InGaZnO4 [P2/m], complex formed by a N dopant on an O site and a N dopant on an O site (N_O–N_O), Ga and Zn ordered in rows, charge +3, spin 1/2, on the O site with 2 Ga and 2 Zn at a mean 1.99 Å and the O site with 1 Ga and 3 In at a mean 2.15 Å, about Cs symmetry by PBEsol on HSE06 geometries -> N↑ − N↓ summed over all Ga atoms 0.05 electrons, N↑ − N↓ summed over all In atoms 0.04 electrons, N↑ − N↓ summed over all N atoms 0.72 electrons, N↑ − N↓ summed over all O atoms 0.13 electrons, N↑ − N↓ summed over all Zn atoms 0.05 electrons
β-Ga2O3, Mg dopant on a Ga site (Mg_Ga), Q = +1, S = 1, Ga site, CN 6, avg. d(Ga–O) = 2.00 Å, ~C1 by r²SCAN on HSE06 geometries -> N↑ − N↓ summed over all Ga atoms -0.05 electrons, N↑ − N↓ summed over all Mg atoms -0.01 electrons, N↑ − N↓ summed over all O atoms 2.06 electrons
GaN, nitrogen–gallium divacancy (V_N–V_Ga), charge state -1, total spin 1/2, approximate point group C1 by HSE -> N↑ − N↓ summed over all Ga atoms -0.01 electrons, N↑ − N↓ summed over all N atoms 1.01 electrons